crystal, space group, system, functional, remark, highest phonon wavenumber at q = 0 (without LO–TO splitting) [cm^-1]
AsGa2AlN4, P-42m, -, PET-OMat-S (machine-learned potential), without LO-TO splitting, 619
ordered InAs0.5P0.5, "P-4m2, tetragonal", -2% axial strain in the [001] direction, PET-OMAD-S (machine-learned potential), without LO-TO splitting, 301
Ge2 Si2 Ta1 Ti1, "F222, orthorhombic", -, PET-OMat-S (machine-learned potential), without LO-TO splitting, 360
GeSe, -, "sheet, +4.8% uniaxial strain along a shortest lattice vector, other dimensions held", LDA, without LO-TO splitting, 244
Co4 Mo1 Nb1, "F-43m, cubic", -, SevenNet-0 (machine-learned potential), without LO-TO splitting, 357
In1 O3 Sc1, "R-3, rhombohedral", in the InGaO3 lattice, PBEsol, without LO-TO splitting, 699
ordered In0.75Ga0.25Sb, "R3m, rhombohedral", -, r²SCAN, without LO-TO splitting, 207
ordered Ga0.75Al0.25N, "P-43m, cubic", "under uniaxial strain of +1% in the [111] direction, other dimensions fixed", PBEsol, without LO-TO splitting, 685
Sr2GaAsN4, P4mm, -, PET-OMat-S (machine-learned potential), without LO-TO splitting, 767
ordered Hf0.5Zr0.5NbO4, "Pm, monoclinic", -, MACE-MPA-0 (machine-learned potential), without LO-TO splitting, 702
GaNbO4, Pmc21, -, SevenNet-0 (machine-learned potential), without LO-TO splitting, 938
Ca2OF2, Cmmm, -, PBEsol, without LO-TO splitting, 580
ordered Ba0.5Sr0.5HfO3, "Fm-3m, cubic", -, PBEsol, without LO-TO splitting, 819
N2 Nb1 Zr1, "P-6m2, hexagonal", "under uniaxial strain of +4.5% in the [11-20] direction, other dimensions fixed", PBE, without LO-TO splitting, 598
B1 Ga1 P2, "P-4m2, tetragonal", in the InBP2 lattice, r²SCAN, without LO-TO splitting, 595
Al5P4As, Imm2, -3% uniaxial strain along [100], PBEsol, without LO-TO splitting, 449